Computed values

Calculations on CaH2F4 (Fddd) with PET-MAD-S 1.6 (machine-learned potential) yield a modulus of rigidity (Hill average) of 25.38 GPa, a polycrystalline Young's modulus (Hill) of 67.10 GPa, a Voigt-Reuss-Hill Poisson ratio ν_VRH of 0.322, a polycrystalline longitudinal elastic wave velocity v_l of 6.023 km s⁻¹, a transverse wave speed c_T in a polycrystalline solid of 3.088 km s⁻¹ and a Debye temperature from elastic wave velocities of 469.9 K.
With r2SCAN, we obtain for rock-salt InN (Fm-3m) (on the lattice of HfN) a modulus of rigidity (Hill average) of 145.4 GPa, a polycrystalline Young's modulus (Hill) of 373.3 GPa, a C11 of 476.9 GPa, a C12 of 192.0 GPa and a C44 of 147.5 GPa.
With SevenNet-0 (machine-learned potential), we obtain for InGaAlSb3 (P1) (P1 order) a modulus of rigidity (Hill average) of 13.42 GPa, a polycrystalline Young's modulus (Hill) of 35.72 GPa, a highest Γ-point phonon frequency of the simulation cell of 267.4 cm^-1, a relative energy vs. I4mm ordering of -5.551 meV/atom, a Voigt-Reuss-Hill Poisson ratio ν_VRH of 0.331 and a polycrystalline longitudinal elastic wave velocity v_l of 3.052 km s⁻¹.
With MACE-MPA-0 (machine-learned potential), we obtain for InAl2C (R-3m) a modulus of rigidity (Hill average) of 24.36 GPa, a polycrystalline Young's modulus (Hill) of 66.21 GPa, a C11 of 162.8 GPa, a C12 of 45.37 GPa, a C13 of 19.42 GPa and a C33 of 211.3 GPa.